At the r²SCAN+D4+SOC level, the (110) surface of AgZn2Ga (P4/mmm) (7.2 Å film) shows a mean density of states in a window of roughly ±0.2 eV centred on E_F of 0.274 states/eV per atom.
According to DFT-HSE06, the (110) surface plane of tetragonal Co4Ga3Al (P4/mmm, no. 123) (4.0 Å thick layer) has a mean density of states in a window of roughly ±0.2 eV centred on E_F of 0.234 states/eV per atom, a near-E_F spin polarization of 24.01 % and a highest spin moment of any atom of 1.742 μB.
At the DFT-HSE06 level, the (100) surface plane of tetragonal LaRhPdP2 (P4/nmm, no. 129) (8.4 Å thick layer) shows a mean density of states in a window of roughly ±0.2 eV centred on E_F of 0.420 states/eV per atom.
At the vdW-DF-cx level, the (010) surface of Ta3Mo2Rh (Cmmm) (13.4 Å film) shows a mean density of states in a window of roughly ±0.2 eV centred on E_F of 0.874 states/eV per atom.
According to r²SCAN+rVV10, the (010) surface plane of orthorhombic CrMoAs2 (Pmc21, no. 26) (12.5 Å thick layer) has a mean density of states in a window of roughly ±0.2 eV centred on E_F of 0.736 states/eV per atom.
At the r²SCAN+rVV10 level, the (0001) surface plane of hexagonal CrPt3 (P63/mmc, no. 194) (6.7 Å thick layer) shows a mean density of states in a window of roughly ±0.2 eV centred on E_F of 1.218 states/eV per atom, a near-E_F spin polarization of 44.69 % and a highest spin moment of any atom of 3.650 μB.
At the DFT-HSE06 level, the (110) surface plane of tetragonal La2AuGe (P4/mmm, no. 123) (5.1 Å thick layer) shows a mean density of states in a window of roughly ±0.2 eV centred on E_F of 0.795 states/eV per atom.
At the DFT-PBEsol level, the (100) surface plane of tetragonal AgCu4Al2 (I4/mmm, no. 139) (7.5 Å thick layer) shows a mean density of states in a window of roughly ±0.2 eV centred on E_F of 0.327 states/eV per atom.
According to DFT-r2SCAN, the (101) surface plane of tetragonal Ba5Mg4Ga (P4/mmm, no. 123) (8.1 Å thick layer) (remark: doubtful) has a mean density of states in a window of roughly ±0.2 eV centred on E_F of 1.116 states/eV per atom.
At the DFT-r2SCAN level, a two-dimensional crystal of tetragonal TiBi (P4/nmm, no. 129) (3 monolayers) shows a mean density of states in a window of roughly ±0.2 eV centred on E_F of 0.693 states/eV per atom.
At the DFT-PBEsol level, monoclinic Sr3Cu4Al2 (C2/m, no. 12) shows a mean density of states in a window of roughly ±0.2 eV centred on E_F of 0.543 states/eV per atom, a G_H of 24.84 GPa, a modulus of elasticity (Hill average) of 63.98 GPa, a Poisson's ratio from the Hill-averaged bulk and shear moduli of 0.288, a polycrystalline longitudinal sound velocity of 4.176 km s⁻¹ and a transverse acoustic velocity v_T in polycrystalline form of 2.279 km s⁻¹.
At the DFT-HSE06 level, the (110) surface plane of cubic HfRu2Ge (Fm-3m, no. 225) (4.4 Å thick layer) shows a mean density of states in a window of roughly ±0.2 eV centred on E_F of 0.406 states/eV per atom.
According to DFT-PBEsol, trigonal Ni2AgIn2 (P3m1, no. 156) has a mean density of states in a window of roughly ±0.2 eV centred on E_F of 0.572 states/eV per atom, a G_H of 37.63 GPa, a modulus of elasticity (Hill average) of 101.9 GPa, a C11 of 170.1 GPa, a C12 of 105.3 GPa and a C13 of 70.97 GPa.
According to DFT-PBEsol, the (010) surface plane of orthorhombic Au2Al (Cmc21, no. 36) (17.7 Å thick layer) has a mean density of states in a window of roughly ±0.2 eV centred on E_F of 0.289 states/eV per atom.
At the r²SCAN+rVV10 level, the (0001) surface plane of rhombohedral Co (R-3m, no. 166) (6.7 Å thick layer) shows a mean density of states in a window of roughly ±0.2 eV centred on E_F of 0.777 states/eV per atom and a highest spin moment of any atom of 2.114 μB.
According to WC, the (100) surface plane of orthorhombic Ag5Sn (Cmmm, no. 65) (6.3 Å thick layer) has a mean density of states in a window of roughly ±0.2 eV centred on E_F of 0.366 states/eV per atom.
According to DFT (LDA), orthorhombic Co4PtNi (Pmm2, no. 25) has a mean density of states in a window of roughly ±0.2 eV centred on E_F of 1.122 states/eV per atom, a near-E_F spin polarization of -61.72 % and a highest spin moment of any atom of 1.653 μB.
According to DFT-PBEsol, the (110) surface plane of tetragonal Ta5Mo4Ni (P4/mmm, no. 123) (9.0 Å thick layer) has a mean density of states in a window of roughly ±0.2 eV centred on E_F of 0.835 states/eV per atom.
According to DFT-HSE06, the (001) surface plane of tetragonal BaPt4Si4 (I4/m, no. 87) (9.2 Å thick layer) has a mean density of states in a window of roughly ±0.2 eV centred on E_F of 0.283 states/eV per atom.
At the DFT-r2SCAN level, the (100) surface plane of tetragonal U2W (I4/mmm, no. 139) (8.5 Å thick layer) shows a mean density of states in a window of roughly ±0.2 eV centred on E_F of 1.976 states/eV per atom.
According to DFT-r2SCAN, the (10-10) surface of CaScSe2 (R-3m) (4.5 Å film) has a mean density of states in a window of roughly ±0.2 eV centred on E_F of 0.643 states/eV per atom.
According to v2-sregTM, the (100) surface plane of monoclinic Nb2Ti3C5 (C2/m, no. 12) (17.8 Å thick layer) has a mean density of states in a window of roughly ±0.2 eV centred on E_F of 0.308 states/eV per atom.
At the DFT-r2SCAN level, orthorhombic ScGe3 (Cmcm, no. 63) shows a mean density of states in a window of roughly ±0.2 eV centred on E_F of 0.320 states/eV per atom.
At the DFT-r2SCAN level, the (111) surface of Fr2TaCl6 (Fm-3m) (18.0 Å film) shows a mean density of states in a window of roughly ±0.2 eV centred on E_F of 1.368 states/eV per atom.
At the DFT-PBEsol level, the (010) surface of PdNi2B (Cmcm) (8.3 Å film) shows a mean density of states in a window of roughly ±0.2 eV centred on E_F of 0.708 states/eV per atom.
According to DFT-r2SCAN, the (101) surface plane of tetragonal NbNi2Zn3 (P4/mmm, no. 123) (10.9 Å thick layer) has a mean density of states in a window of roughly ±0.2 eV centred on E_F of 0.640 states/eV per atom.
At the v2-sregTM level, the (110) surface plane of tetragonal Mo3Cr4 (I4/mmm, no. 139) (10.5 Å thick layer) shows a mean density of states in a window of roughly ±0.2 eV centred on E_F of 0.851 states/eV per atom.
According to DFT-PBEsol, the (100) surface of Fe6PtNi2 (C2/m) (10.5 Å film) has a mean density of states in a window of roughly ±0.2 eV centred on E_F of 0.898 states/eV per atom, a near-E_F spin polarization of -53.98 % and a highest spin moment of any atom of 3.046 μB.
At the r²SCAN+SOC level, the (110) surface plane of tetragonal TiRh8 (I4/mmm, no. 139) (22.8 Å thick layer) shows a mean density of states in a window of roughly ±0.2 eV centred on E_F of 1.243 states/eV per atom.
At the DFT-r2SCAN level, tetragonal HfAuN (I4/mmm, no. 139) shows a mean density of states in a window of roughly ±0.2 eV centred on E_F of 0.210 states/eV per atom.
At the rVV10 level, a two-dimensional crystal of trigonal Ge2Te3 (P-31m, no. 162) (4 monolayers) shows a mean density of states in a window of roughly ±0.2 eV centred on E_F of 0.488 states/eV per atom.
According to N12, the (10-10) surface of Y3Au5 (P-62m) (12.6 Å film) has a mean density of states in a window of roughly ±0.2 eV centred on E_F of 0.769 states/eV per atom.